## BiGaO$_2$S in #99
DFT (LDA) results
m$_e$*: 0.30 m_0

## Al2CO in R-3m
mBJ results
m$_e$*: 0.34 m_0

## Mg2Zn2HfSnO8 in C2/m
hybrid DFT (HSE06) results
m$_e$*: 0.32 m_0

## MgBiO$_3$ in #148
HISS results
m$_e$*: 0.63 m_0

## Ca$_2$OTe in #129
DFT (PBEsol) results
m$_e$*: 0.33 m_0

## Li$_2$CdCl$_2$Br$_2$ in #65
hybrid DFT (HSE06) results
m$_e$*: 0.34 m_0

## ZnHfO3 in R-3
LDA+U results
m$_e$*: 1.75 m_0

## MgZnSeTe in Cc
DFT (r2SCAN) results
m$_e$*: 0.17 m_0

## MgNa$_2$SnTe$_4$ in #82
rev-vdW-DF2 results
m$_e$*: 0.71 m_0

## Sn$_2$PbSiO$_8$ in #44
DFT (r2SCAN) results
m$_e$*: 0.21 m_0

## CsKIn$_2$Cl$_6$ in #146
DFT (PBEsol) results
m$_e$*: 0.43 m_0

## Zn$_2$Sb$_2$O$_7$ in #12
r2SCAN+D3(BJ)-ATM results
m$_e$*: 0.29 m_0